Calculated properties

As1 Ge2 La1 Pt1 [I4mm, #107] by r2SCAN+SOC → volume 20.5 Å³ per atom